Simulation summary

| formula | space group | theory | result |
|---|---|---|---|
| PtSbTe4 | P2/m | r²SCAN+rVV10 | electron occupation of the 5d subshell per platinum atom 8.8; DOS-weighted average of E − EF over occupied Pt 5d states -4.14 eV; electron occupation of the 5s subshell per antimony atom 1.8; DOS-weighted average of E − EF over occupied Sb 5s states -9.44 eV; electron occupation of the 5p subshell per antimony atom 2.9; electron occupation of the 5s subshell per tellurium atom 1.9 |
| ferroelectric perovskite CdTiO3 | Pna2_1 | DFT (r2SCAN) | electron occupation of the 4d subshell per cadmium atom 9.9; Cd 4d-band center vs. VBM (occupied states) -6.46 eV; electron occupation of the 3d subshell per titanium atom 2.0; Ti 3d-band center vs. VBM (occupied states) -3.19 eV; electron occupation of the 2p subshell per oxygen atom 5.0; O 2p-band center vs. VBM (occupied states) -2.24 eV |
| Y2Fe3Ir | P6_3/mmc | DFT (r2SCAN) | electron occupation of the 4d subshell per yttrium atom 2.3; DOS-weighted average of E − EF over occupied Y 4d states -2.20 eV; electron occupation of the 3d subshell per iron atom 6.7; DOS-weighted average of E − EF over occupied Fe 3d states -2.60 eV; electron occupation of the 5d subshell per iridium atom 8.1; DOS-weighted average of E − EF over occupied Ir 5d states -2.93 eV |
| Sr2Pt3AgAs4 | P-4m2 | DFT (r2SCAN) | electron occupation of the 4p subshell per arsenic atom 3.8; DOS-weighted average of E − EF over occupied As 4p states -3.82 eV |
| SnGeP2 | Ima2 | DFT (r2SCAN) | electron occupation of the 5s subshell per tin atom 1.5; DOS-weighted average of E − EF over occupied Sn 5s states -7.33 eV; electron occupation of the 5p subshell per tin atom 2.1; electron occupation of the 4s subshell per germanium atom 1.6; DOS-weighted average of E − EF over occupied Ge 4s states -8.26 eV; electron occupation of the 4p subshell per germanium atom 2.3 |
| Nb12AlSn3 | Pmmm | DFT (r2SCAN) | electron occupation of the 5p subshell per tin atom 2.8; DOS-weighted average of E − EF over occupied Sn 5p states -3.18 eV |
| BaPd5Sb3 | Cmcm | DFT (r2SCAN) | electron occupation of the 5p subshell per antimony atom 3.6; DOS-weighted average of E − EF over occupied Sb 5p states -3.67 eV |
| C18H30Ni2O24Zn | C2 | r²SCAN+U+rVV10 | electron occupation of the 3d subshell per zinc atom 10; Zn 3d-band center vs. VBM (occupied states) -4.30 eV; electron occupation of the 3d subshell per nickel atom 8.2; Ni 3d-band center vs. VBM (occupied states) -2.10 eV; electron occupation of the 1s subshell per hydrogen atom 0.4; H 1s-band center vs. VBM (occupied states) -6.98 eV |